Simulation summary

[RPBE//rev-vdW-DF2] *CH2 → *CH + *H on the Co/Si-terminated CoSi(100) facet: intrinsic activation energy of the surface step, from the adsorbed reactant = 0.79 eV
[r2SCAN] non-crystalline In-Ga oxide of metal composition In:Ga = 1:1, Ga atom (bonded to 4 O; 2.67 Å from the defect) at interstitial H (charge -1; as H on metal; nearest metals Ga at 1.6 Å, In at 1.9 Å, Ga at 2.7 Å, In at 2.9 Å and Ga at 3.0 Å) (remark: such values missed their lab check; a learned potential made the glass; usually not the lowest form at this charge): ⁷¹Ga C_Q = 15.4 MHz, quadrupolar asymmetry parameter ηQ = 0.60
[DD-r2SCAN] α-quartz SiO2 (P3_221), Na_i, total spin moment of 1 μB in the 0 charge state and 0 μB in the -1 charge state, with a metastable structure in the -1 charge state (remark: one charge is never the lowest (negative U); such values missed their lab check): vertical photoionisation energy for electron release from charge state -1 = 5.68 eV, photon energy of vertical emission on hole capture at charge -1, if radiative = 4.90 eV
[B3LYP-D4/C-PCM] first intermediate in the aqueous cleavage of the Si-O bond of SiF3-OSO2OH (a cluster model of SiO2 in sulfuric acid) by H3PO4, 3 further explicit waters, etchant at 1 mol/L, associative path; at this point: adduct: Si–O distance to the leaving group = 1.845 Å